Simulation summary

At the hybrid DFT (HSE06) level, Ba2Ca2Sb2O (space group I4/mmm) shows an electronic dielectric constant of 7.61, a RI of 2.76, a birefringence magnitude of 0.240, a reflectivity below the band gap of 0.219 and an α_e of 34.5 Å³ per formula unit.
According to hybrid DFT (HSE06), CsVOF3 (space group Pbam) has an electronic dielectric constant of 2.42, a RI of 1.56, a birefringence magnitude of 0.054, a reflectivity below the band gap of 0.047 and an α_e of 7.93 Å³ per formula unit.
According to hybrid DFT (HSE06), CuAlTeSe (space group Cc) has an electronic dielectric constant of 7.13, a RI of 2.67, a birefringence magnitude of 0.008, a reflectivity below the band gap of 0.207 and an α_e of 15.6 Å³ per formula unit.
According to r2SCAN and r2SCAN+rVV10, BaSr2SnS4 (space group Imma) (remark: has imaginary modes) has an electronic dielectric constant of 5.72, a RI of 2.39, a birefringence magnitude of 0.082, a reflectivity below the band gap of 0.168, an α_e of 32.7 Å³ per formula unit and a highest polar longitudinal optical phonon frequency of 279 cm-1.
According to hybrid DFT (HSE06), rock-salt LiBr has an electronic dielectric constant of 3.24, a RI of 1.80, a birefringence magnitude of 0.000, a reflectivity below the band gap of 0.082 and an α_e of 4.20 Å³ per formula unit. Experimentally, it has an electronic permittivity of 3.22 (square of refractive index) and a refractive index of 1.784 (at 589 nm, 298 K).
According to r2SCAN and r2SCAN+rVV10, defect chalcopyrite HgIn2Se4 has an electronic dielectric constant of 7.70, an ε_ion of 4.94, a RI of 2.78, a birefringence magnitude of 0.036, a reflectivity below the band gap of 0.221 and an α_e of 33.0 Å³ per formula unit.
At the DFT (r2SCAN) level, Sr2CaWO6 (space group Fm-3m) (remark: has imaginary modes) shows an electronic dielectric constant of 4.01, a RI of 2.00, a birefringence magnitude of 0.000, a reflectivity below the band gap of 0.111, an α_e of 16.9 Å³ per formula unit and a highest polar longitudinal optical phonon frequency of 792 cm-1.
According to r2SCAN and r2SCAN+rVV10, InAsSe3 (space group Cmc21) has an electronic dielectric constant of 12.0, an ε_ion of 22.2, a RI of 3.46, a birefringence magnitude of 0.885, a reflectivity below the band gap of 0.304 and an α_e of 23.1 Å³ per formula unit.
According to hybrid DFT (HSE06), alpha-Zn2SiO4 has an electronic dielectric constant of 2.82, a RI of 1.68, a birefringence magnitude of 0.029, a reflectivity below the band gap of 0.064 and an α_e of 7.84 Å³ per formula unit. Measurements on Zn2SiO4 (R-3) find a refractive index of 1.691 (willemite, at 589 nm) and a size of the birefringence of 0.02 (rhombohedral).
At the r2SCAN and r2SCAN+rVV10 level, NaOH (space group P21/m) (remark: has imaginary modes) shows an electronic dielectric constant of 2.29, a RI of 1.51, a birefringence magnitude of 0.052, a reflectivity below the band gap of 0.042, an α_e of 2.09 Å³ per formula unit and a highest polar longitudinal optical phonon frequency of 3780 cm-1. Experiment gives NaOH (orthorhombic, Cmcm) a refractive index of 1.472 (at 589 nm, greatest principal value).
At the hybrid DFT (HSE06) level, ErVO4 (space group I41/amd) shows an electronic dielectric constant of 3.81, a RI of 1.95, a birefringence magnitude of 0.176, a reflectivity below the band gap of 0.104 and an α_e of 8.98 Å³ per formula unit.
At the hybrid DFT (HSE06) level, MgBe2Se3 (space group Cc) shows an electronic dielectric constant of 5.12, a RI of 2.26, a birefringence magnitude of 0.005, a reflectivity below the band gap of 0.150 and an α_e of 16.5 Å³ per formula unit.
At the hybrid DFT (HSE06) level, Y3BiO7 (space group Cmcm) shows an electronic dielectric constant of 4.15, a RI of 2.04, a birefringence magnitude of 0.052, a reflectivity below the band gap of 0.117 and an α_e of 18.6 Å³ per formula unit.
According to DFT (r2SCAN), CuSc5S8 (space group F-43m) has an electronic dielectric constant of 7.31, an ε_ion of 7.31, a RI of 2.70, a birefringence magnitude of 0.000, a reflectivity below the band gap of 0.212 and an α_e of 47.9 Å³ per formula unit.
At the hybrid DFT (HSE06) level, Sr3CoTa2O9 (space group P-3m1) shows an electronic dielectric constant of 4.13, a RI of 2.03, a birefringence magnitude of 0.013, a reflectivity below the band gap of 0.116 and an α_e of 23.6 Å³ per formula unit.
At the DFT (r2SCAN) level, Pr5C2Cl9 (space group P-1) (remark: has imaginary modes) shows an electronic dielectric constant of 4.90, a RI of 2.21, a birefringence magnitude of 0.258, a reflectivity below the band gap of 0.143, an α_e of 52.7 Å³ per formula unit and a highest polar longitudinal optical phonon frequency of 1133 cm-1.
According to hybrid DFT (HSE06), La2MgGeO6 (space group R-3) has an electronic dielectric constant of 4.12, a RI of 2.03, a birefringence magnitude of 0.034, a reflectivity below the band gap of 0.116 and an α_e of 14.3 Å³ per formula unit.
According to hybrid DFT (HSE06), Al5P3S3 (space group Pmm2) has an electronic dielectric constant of 5.65, a RI of 2.38, a birefringence magnitude of 0.050, a reflectivity below the band gap of 0.166 and an α_e of 34.1 Å³ per formula unit.
According to hybrid DFT (HSE06), AuIn5S8 (space group F-43m) has an electronic dielectric constant of 7.28, a RI of 2.70, a birefringence magnitude of 0.000, a reflectivity below the band gap of 0.211 and an α_e of 51.7 Å³ per formula unit.
At the DFT (r2SCAN) level, Ti2FeNiSb2 (space group R3m) shows an electronic dielectric constant of 20.4, an ε_ion of 11.0, a RI of 4.51, a birefringence magnitude of 0.035, a reflectivity below the band gap of 0.406 and an α_e of 21.0 Å³ per formula unit.
At the r2SCAN and HSE06 level, Li3Gd(BO3)2 (space group P21/c) shows an electronic dielectric constant of 2.75, an ε_ion of 4.84, a RI of 1.66, a birefringence magnitude of 0.066, a reflectivity below the band gap of 0.061 and an α_e of 11.0 Å³ per formula unit.
At the DFT (r2SCAN) level, Ca2ZnMoO6 (space group P21/c) shows an electronic dielectric constant of 5.03, an ε_ion of 28.3, a RI of 2.24, a birefringence magnitude of 0.038, a reflectivity below the band gap of 0.147 and an α_e of 15.8 Å³ per formula unit.
At the r2SCAN and r2SCAN+rVV10 level, Ag2CdSiSe3S (space group Cm) shows an electronic dielectric constant of 6.84, an ε_ion of 3.04, a RI of 2.62, a birefringence magnitude of 0.070, a reflectivity below the band gap of 0.200 and an α_e of 30.7 Å³ per formula unit.
At the r2SCAN+U+rVV10 and HSE06 level, FeSb2F8 (space group P-1) shows an electronic dielectric constant of 2.72, an ε_ion of 8.82, a RI of 1.65, a birefringence magnitude of 0.093, a reflectivity below the band gap of 0.060 and an α_e of 13.8 Å³ per formula unit.